Simulation summary

Q: What does MEAM (force field) give for the (110) surface of Co (Fm-3m) (8.6 Å film)?
A: The surface energy is 2.1 J m⁻².
Experiment gives Co (Fm-3m) a mean surface energy of 1.95 J/m² (solid at melting point).

Q: What does PBEsol give for the (010) surface of CdZn3S3Te (Cm) (5.9 Å film)?
A: The ionization energy is 5.7 eV.

Q: What does optPBE-vdW give for CaV2O4 (I41/amd)?
A: The theoretical energy separation between the highest filled and lowest empty states is 0.000 eV.

Task: estimate the HSE06 result for a neutral Au vacancy (V<sub>Au</sub>) (8-fold site) in rhombohedral Au<sub>3</sub>RhCa<sub>4</sub> (R-3m, rhombohedral) (cell size N<sub>atoms</sub> = 32).
Answer: D(E) averaged from about 0.4 eV below to about 0.4 eV above E<sub>F</sub> 0.387 states/eV per atom

Task: estimate the PBEsol result for a thin film exposing the (110) face of MnSc<sub>2</sub>Mg<sub>2</sub>S<sub>6</sub> (about 10 Å thick, orientation given in the ordered crystal's axes, with tellurium in place of the outermost sulfur).
Answer: largest local spin magnetic moment μ<sub>spin</sub> 4.159 Bohr magnetons

Q: What does LC-ωPBE give for Ba replacing K (Ba<sub>K</sub>) in rhombohedral TlKCl<sub>2</sub> (R3m, rhombohedral) (1/7 substitution) (remark: doubtful)?
A: The theoretical largest gap near E<sub>F</sub> is 5.349 eV.

Q: What does rev-vdW-DF2 give for a neutral Bi vacancy (V<sub>Bi</sub>) in demicheleite-(I) (BiSI) (cell size N<sub>atoms</sub> = 24)?
A: The net spin magnetic moment per cell is 0.999 Bohr magnetons and the largest local spin magnetic moment μ<sub>spin</sub> is 0.163 Bohr magnetons.

Q: What does r²SCAN give for tetragonal CdBeSi<sub>2</sub>P<sub>4</sub> (I-4, tetragonal)?
A: The mass density is 3.315 g/cc, the average distance from each atom to its closest neighbor is 2.271 angstrom, the cell length a is 5.374 angstrom, the c-axis lattice parameter is 10.46 angstrom and the mean Si–neighbor distance (4 nearest neighbors) is 2.259 angstrom.

Task: estimate the r²SCAN result for tetragonal Co<sub>2</sub>VGe (I4/mmm, tetragonal).
Answer: average volume per atom 12 Å³/atom

Task: estimate the vdW-DF3-opt2 result for a thin film exposing the (10-10) face of In<sub>2</sub>La<sub>6</sub>Sb (about 8 Å thick, orientation given in the ordered crystal's axes, with gallium in place of the outermost indium) (remark: doubtful).
Answer: D(E) averaged from about 0.2 eV below to about 0.2 eV above E<sub>F</sub> 1.457 states/eV per atom

Q: What does r²SCAN give for the (110) surface of Y3Au2Zn (P4/mmm) (5.0 Å film)?
A: The work function is 3.4 eV.

Task: estimate the PBEsol result for La4Po3Te (Pm-3m).
Answer: bulk modulus B<sub>0</sub> 57 GPa

Q: What does r2SCAN+SOC give for cubic SnAuYCa (110) (F-43m, cubic) (10.3 Å thick) (remark: doubtful)?
A: The D(E) averaged from about 0.2 eV below to about 0.2 eV above E<sub>F</sub> is 0.269 states/eV per atom.

Q: What does r²SCAN give for a neutral W vacancy (8-fold site) in TaW2Mo4 (I4mm) (35-atom cell)?
A: The D(E) averaged from about 0.4 eV below to about 0.4 eV above E<sub>F</sub> is 0.558 states/eV per atom.

Task: estimate the rMS-RPBEl result for the (100) surface of Cd5Se3Te2 (I-4m2) (8.8 Å film) (remark: doubtful: it includes the strain energy of another functional's geometry).
Answer: surface energy 0.2 J m⁻²

Q: What does r²SCAN give for orthorhombic CoRu<sub>2</sub>Mn<sub>3</sub>As<sub>3</sub> (010) (Amm2, orthorhombic) (5.5 Å thick)?
A: The work function is 4.3 eV.